Computed values

- La₃Cu₇Pd₂ (space group #166): optB88-vdW density of states within about 0.4 eV of the Fermi level 0.589 states/eV per atom
- Ca₄Hf₃TiO₁₁ (space group #6): r²SCAN density of states within about 0.4 eV of the Fermi level 0.151 states/eV per atom
- PdCoNi₂Si₈ (space group #166), under an applied pressure of 6 GPa: GGA-PBEsol density of states within about 0.4 eV of the Fermi level 0.228 states/eV per atom
- YRu₄Si₆ (space group #121), -3% axial strain in the [110] direction: GGA-PBEsol density of states within about 0.4 eV of the Fermi level 0.346 states/eV per atom, energy relative to the unstrained cell 9.885 meV/atom, uniaxial stress, positive in tension -6.755 GPa
- Zr₃Co₃Zn₂Hg (space group #38), Amm2 configuration, 50% heteroatomic pairs: HSE06 density of states within about 0.4 eV of the Fermi level 0.425 states/eV per atom, spin polarisation near the Fermi level 17.72 %, largest spin moment on one atom 1.871 μB
- Co6LiZnGa4 (space group I4/mmm): HSE06 density of states within about 0.4 eV of the Fermi level 0.284 states/eV per atom
- TiReSe2Te2 (space group C2/m): rev-vdW-DF2 density of states within about 0.4 eV of the Fermi level 0.479 states/eV per atom
- BeCu₂PbSe₄ (space group #40), +4.5% shear, axes [010] and [001]: HSE06 density of states within about 0.4 eV of the Fermi level 0.207 states/eV per atom
- CoAu₂Ni₃Si₆ (space group #99): HSE06 density of states within about 0.4 eV of the Fermi level 0.232 states/eV per atom
- ZrTiTa₂Nb₄Ge₄ (space group #25): GGA-PBEsol density of states within about 0.4 eV of the Fermi level 0.513 states/eV per atom
- MgCdRh8Zn4Sn2 (space group I4/mmm), on the lattice of MgCdRh8Zn4Ge2: HISS density of states within about 0.4 eV of the Fermi level 0.229 states/eV per atom
- Ta₈V₃CrIr₄ (space group #221): GGA-PBEsol density of states within about 0.4 eV of the Fermi level 0.663 states/eV per atom